First-principles data

1. Fe2AlB2 (Cmmm, No. 65), (010) facet, slab: large: RPBE ΔE_N (RPBE) -0.45 eV, ΔE_O (RPBE) -1.39 eV, difference in energy of adsorption (N minus O) at the GGA-RPBE level 0.94 eV
2. Ca4In2N (I41/amd, No. 141): RPBE (remark: −0.55 eV on another face) ΔE_N (RPBE) -0.30 eV
3. La4Ir2I (R-3m, No. 166), (0001) facet: RPBE ΔE_N (RPBE) -0.58 eV
4. Ti4C3 (Cmmm, No. 65), (201) facet: RPBE ΔE_N (RPBE) -3.04 eV
5. Hf2Cu2Ga3 (Cmcm, No. 63), (112) facet: RPBE ΔE_N (RPBE) -1.60 eV
6. L12 Mn3Sb (Pm-3m, No. 221), (111) facet: RPBE ΔE_N (RPBE) -0.55 eV
7. Sc2NiGa8 (P4/mmm, No. 123), (113) facet: RPBE ΔE_N (RPBE) -0.02 eV
8. Sr4Zn3Al (Pmm2, No. 25), (001) facet: RPBE (remark: relaxed again to a c axis 8% longer than its try's) ΔE_N (RPBE) -0.58 eV
9. Ba9In4 (I4/m, No. 87), (100) facet: RPBE (remark: relaxed again to a volume 10% larger than its try's) ΔE_N (RPBE) -0.67 eV
10. ordered W0.5Mo0.5Si2 (P4/mmm, No. 123), (110) facet: RPBE ΔE_N (RPBE) -0.98 eV
11. LiFe6Ga6 (Immm, No. 71), (001) facet, slab: large: RPBE ΔE_N (RPBE) 0.10 eV
12. MgCoSi2 (Cmcm), (010) surface: RPBE ΔE_N (RPBE) -0.61 eV